DFT results

| Crystal | Space group | Case | Method | Remark | Result |
|---|---|---|---|---|---|
| zinc-blende ZnS | F-43m | vacancy of S next to a vacancy of Zn, charge 0, atom: S with 3 Zn at 2.25 to 2.27 Å, 2.2 Å from the defect | HSE06 ΔSCF on r2SCAN geometries | such values missed their lab check, which had only other elements | core-level S 2p binding-energy shift (relative to the perfect crystal) -0.95 eV |
| solid Sr(C13H25N2)2 (C13H25N2 has SMILES CC(=CC(C)=NC(C)(C)C)[N-]C(C)(C)C) | - | molecular crystal, space group P21/c, 4 formula units per primitive cell | r2SCAN-D4//rev-vdW-DF2 | the same calculation in rev-vdW-DF2 missed its lab check on differences between like compounds | static sublimation energy (no vibrations) 129.3 kJ/mol; sublimation enthalpy at 298 K (estimated as the static energy minus 2RT) 124.3 kJ/mol; D4 dispersion part of the static sublimation energy 95.7 kJ/mol |
| hydroxylated (101) face of α-cristobalite SiO2 with 4.9 OH nm⁻² present as single silanols | - | band of the bend of OH bonded to Si (mixed with the Si-O stretch of OH bonded to Si; the lower in wavenumber of 2 such; 3 modes per cell) at the reacting site after the step O-H* + Hf(OMe)4 → O-Hf(OMe)3* + MeOH, 1.6 nm² cell | DFT (PBEsol) | not checked against measurements; the product may have lower forms | infrared intensity (per cell, field normal to the surface) 78 km/mol |
| the reaction SiI3N(C(CH3)(NCH(CH3)2))(CH(CH3)2)* → iPr-amd* + SiI3* on Ni/Si-terminated NiSi(010) (axes b < a < c) | - | iPr-amd: N,N'-diisopropylacetamidinate | r2SCAN+rVV10//rev-vdW-DF2 | the same calculation in rev-vdW-DF2 missed its lab check; the surface itself rearranges; a lower, chelated state may have been missed; a lower path, on which other bonds change too, may exist; only an estimate, as no saddle converged; further bonds break past the saddle | activation barrier from the adsorbed reactant 0.55 eV |
| chlorinated rutile TiO2(110), with 2.6 terminal Cl and 2.6 bridging Cl per nm² | - | F atom (bonded to 2 Ti of the surface) of reacted F2 (split into 2 × F (on Ti)), coverage 0.87 per nm² | r2SCAN ΔSCF on r2SCAN+rVV10 geometries | not checked against measurements; other products may be lower | core-level F 1s binding-energy shift (relative to F bonded to F in gaseous F2) -5.63 eV; initial-state part of the F 1s shift (relative to F bonded to F in gaseous F2) -2.05 eV; final-state (screening) part of the F 1s shift (relative to F bonded to F in gaseous F2) -3.58 eV |
| unpassivated (110) face of rutile-structured GeO2 | - | ordered monolayer of the amine C6H7N (R-NH2 → RNH2*, R = phenyl), 2.8 molecules per nm², 1 per cell | rev-vdW-DF2 | this kind of calculation missed its lab check; sensitive to the slab's thickness | monolayer thickness (from the uncoated surface's top atom to the molecules', not counting H) 3.3 Å |
| a-GaZnO (Ga:Zn = 1:2) | - | O atom (neighbours Ga at 1.83 Å (which has 4 O), Ga at 1.84 Å (4 O), Zn at 1.97 Å (4 O)), defect-free, quenched sample 2, 1 eV broadening, energy scale calibrated to ZnO's measured peak | LAK with a full core hole on r2SCAN geometries | not checked against measurements; a learned potential made the glass | peak cross-section of the O K-edge absorption (1st of 4 peaks) 1.04 Mb; peak cross-section of the O K-edge absorption (2nd of 4 peaks) 0.94 Mb; peak cross-section of the O K-edge absorption (3rd of 4 peaks) 0.48 Mb; peak cross-section of the O K-edge absorption (4th of 4 peaks) 0.47 Mb |
| adsorbate-free β-Si3N4(0001) | - | N atom (bonded to N and O) of intact adsorbed N2O, coverage 0.67 per nm² | HSE06 ΔSCF on r2SCAN+rVV10 geometries | not checked against measurements; the surface is metastable, as it has a lower form; less sure, as electrons probably drifted into a level that the hole pulls down | core-level N 1s binding-energy shift (relative to N bonded to N and O in gaseous N2O) -5.92 eV |